Calculations on ScMgSb (P4/nmm) with r²SCAN yield a real permittivity ε′ at 633 nm of 15 and an imaginary part of the dielectric function at 633 nm of 12.
With r²SCAN, we obtain for ordered AgTe0.5S1.5 (No. 15) a real permittivity ε′ at 633 nm of 15 and an imaginary part of the dielectric function at 633 nm of 24.
Calculations on intermetallic Zr2PtGa2 (No. 12) with r²SCAN yield a real permittivity ε′ at 633 nm of 1.1 and an imaginary part of the dielectric function at 633 nm of 18.
Calculations on ordered Mg0.625Zn0.375 (No. 12) with r²SCAN yield a real permittivity ε′ at 633 nm of -33 and an imaginary part of the dielectric function at 633 nm of 14.